Computed values

At the DD-RSH-CAM level, Po substituting for S in Mg2OS (space group Pmmn) (1 in 8) shows a computed maximum bandgap in the neighbourhood of the Fermi energy of 4.510 eV and a computed HOMO-LUMO gap of 4.510 eV.

According to WC, NbIr (space group P4/mmm) has a density of states N(E) averaged over approximately EF ± 0.4 eV of 0.824 states/eV per atom.

According to PBEsol, Co5Al (space group P-62m) has a density of states N(E) averaged over approximately EF ± 0.4 eV of 1.175 states/eV per atom, a degree of spin polarisation around EF of -54.32 % and a max. atomic spin moment ms of 1.414 μ_B.

At the PET-OMAD-S (machine-learned potential) level, an Al dopant on a Si site (Al_Si) (5-fold site) in Ca2 Pd4 Si3 Sn1 (space group P-4m2) (1/12 substitution) shows a substitution energy of 0.26 eV.

According to BLYP, Rh4PtAl5 (space group P4/mmm) has a density of states N(E) averaged over approximately EF ± 0.4 eV of 0.323 states/eV per atom.

According to r2SCAN+SOC, Cl substituting for Te in Zr5Te4 (space group I4/m) (1 in 12) has a density of states N(E) averaged over approximately EF ± 0.4 eV of 0.601 states/eV per atom.

According to TM, N1 Nb1 Zr1(100) surface (space group P4/nmm) (6.6 Å thin film) has a computed band gap of 0.00 eV.

At the HSE03 level, Al2 Mo1 Ti1 (space group Imm2) shows a Fermi velocity averaged over the Fermi surface of 3.352 10⁵ m/s.

According to HSE06, the (311) surface of Pt (space group Fm-3m) (4.7 Å film) has a density of states N(E) averaged over approximately EF ± 0.2 eV of 0.797 states/eV per atom.

According to HSE06, a Mg dopant on a Si site (Mg_Si) in A15 trichromium silicide (1/8 substitution) has a substitution energy of 4.09 eV.

According to vdW-DF-C09, a neutral Zn-site vacancy (V_Zn) in F6 Sr1 Zn2 (space group C2/m) (36-atom supercell) has a max. atomic spin moment ms of 0.222 μ_B.

According to PBEsol, an As dopant on a Si site (As_Si) in Ge2 Pd4 Si2 Zr3 (space group C2/m) (1/6 substitution) has a substitution energy of 0.74 eV.

According to r²SCAN, a Si dopant on a Ga site (Si_Ga) (7-fold site) in Cu2 Ga7 Y3 (space group C2/m) (1/21 substitution) has a substitution energy of 0.29 eV.

At the PBEsol level, Hf1 O8 Zr3 (space group Pm) shows a CBM effective mass of 0.97 mₑ.

At the WC level, Ti6Si2C (space group P-62m) (remark: doubtful: it includes the strain energy of another functional's geometry) shows an enthalpy of mixing ΔH_mix from the P-62m end members Ti2Si and Ti2C of -73.95 meV/atom.

At the LDA level, Te substituting for Cl in Na2H4BO4Cl (space group P4/nmm) (1 in 4) (remark: doubtful: it includes the strain energy of another functional's geometry) shows a substitution energy of 4.58 eV.

At the SCAN+rVV10 level, a neutral Cu vacancy in PtCuTe4 (space group P2/m) (48-atom cell) shows a density of states N(E) averaged over approximately EF ± 0.4 eV of 0.472 states/eV per atom.

At the HSE06 level, Ge1 S3 Sc4(100) surface (space group I4/mmm) (13.1 Å thin film) (remark: doubtful: it includes the strain energy of another functional's geometry) shows a specific surface energy of 0.66 J/m².

At the HLE17 level, a freestanding sheet of aluminum chloride (AlCl3) (space group R-3) (4-layer) shows an E_vac − E_VBM of 9.81 eV.

According to PBEsol, Sn1 V4 W4 (space group Imm2) has a computed band gap of 0.00 eV.

At the PBEsol level, the (10-10) surface of Ni6Zn2Ge (space group P-62m) (17.6 Å film) shows an electron work function of 4.91 eV.

At the rVV10 level, a Fe dopant on a W site (Fe_W) (next to 1 S) in Nb1 S4 Te4 W3 (space group Pm) (1/6 substitution) shows a density of states N(E) averaged over approximately EF ± 0.4 eV of 0.376 states/eV per atom, a degree of spin polarisation around EF of 1.03 %, a cell spin magnetic moment of 0.771 μ_B and a max. atomic spin moment ms of 0.749 μ_B.

At the PBEsol level, B4 Ti3(100) surface (space group Immm) (4.5 Å thin film) shows a density of states N(E) averaged over approximately EF ± 0.2 eV of 0.705 states/eV per atom.

According to PET-OMat-S (machine-learned potential), a neutral Zn-site vacancy (V_Zn) in Ga1 Li1 O4 Zn2 (space group I-42m) (32-atom cell, μi = μi(pure element)) has an E_f of 5.59 eV.

At the OFR2 level, a (001) film of Co2PtNi2 (about 8 Å thick ({110} on the underlying tetragonal axes), with Pd for the outermost Co) shows a density of states N(E) averaged over approximately EF ± 0.2 eV of 1.007 states/eV per atom, a degree of spin polarisation around EF of -57.14 % and a max. atomic spin moment ms of 1.873 μ_B.

According to r2SCAN+rVV10, an Al dopant on a Sn site (Al_Sn) in Ag2 Ba1 Se3 Sn1 Te1 (space group P1) (1/4 substitution) (remark: doubtful: it includes the strain energy of another functional's geometry) has a substitution energy of -1.20 eV.

According to HSE06, Co1 Mn1 Rh1 Zn1(110) surface (space group F-43m) (6.1 Å thin film) (remark: doubtful) has an electron work function of 4.45 eV.

According to PBEsol, a Pr dopant on a La site (Pr_La) in Bi1 La3 O6 (space group R-3) (1/12 substitution) has a length of lattice vector a of 10.16 Å, a unit-cell parameter c of 11.86 Å, a mean distance between the dopant and its 6 nearest neighbours of 2.387 Å and a ΔV_atom/V_atom of -0.463 %.

According to r2SCAN+SOC, a W dopant on a Mo site (W_Mo) in Cr1 Mo1 Nb1 Ta1 (space group F-43m) (1/8 substitution) (remark: doubtful: it includes the strain energy of another functional's geometry) has a substitution energy of 0.26 eV.

At the r²SCAN level, neutral interstitial Li (Li_i) in Br1 Cl1 K6 O2 (space group Cmmm) (30-atom cell, μi = μi(pure element)) shows an E_f of 0.60 eV.

At the r2SCAN+D3(BJ) level, Y2Au2Bi (space group P4/mbm) shows a density of states N(E) averaged over approximately EF ± 0.2 eV of 0.486 states/eV per atom.

At the PBEsol level, a Sb dopant on a Sn site (Sb_Sn) in Al2 O6 Sn1 Zn1 (space group R3) (1/4 substitution) shows a cell spin magnetic moment of 0.926 μ_B and a max. atomic spin moment ms of 0.164 μ_B.